Simulation summary

gaseous TiOBr, name: bromooxotitanium; ωB97M-V//ωB97X-D3(BJ); Ti 4s contribution to the orbital occupied by the extra electron at the optimized anion geometry: 59 %; Ti 3d contribution to the orbital occupied by the extra electron at the optimized anion geometry: 18 %; contribution from outside the free atoms' occupied shells to the extra electron's orbital in the optimised anion: 17 %; rms radius of the added electron's orbital at the anion equilibrium geometry: 2.1 Å
gaseous Ti(SH), name: (sulfanyl)titanium; ωB97M-V//ωB97X-D3(BJ); Ti 4s contribution to the orbital occupied by the extra electron at the optimized anion geometry: 77 %; Ti 3d contribution to the orbital occupied by the extra electron at the optimized anion geometry: 5 %; contribution from outside the free atoms' occupied shells to the extra electron's orbital in the optimised anion: 14 %; rms radius of the added electron's orbital at the anion equilibrium geometry: 2.6 Å
gaseous Ti(NH2)2, name: diamidotitanium; ωB97M-V//ωB97X-D3(BJ); Ti 4s contribution to the orbital occupied by the extra electron at the optimized anion geometry: 56 %; Ti 3d contribution to the orbital occupied by the extra electron at the optimized anion geometry: 19 %; contribution from outside the free atoms' occupied shells to the extra electron's orbital in the optimised anion: 21 %; rms radius of the added electron's orbital at the anion equilibrium geometry: 2.8 Å